DFT results

At the GGA-PBEsol level, Ta$_{5}$MoSi$_{4}$ [P4/m] shows a volume of 15.3 Å³ per atom.
According to optB88-vdW, GaB$_{4}$AsSb$_{4}$ [Cm] (ε$_{biax}$ = -3.6% in the (001) plane) has a density of states within about 0.2 eV of the Fermi level of 0.084 states/eV per atom.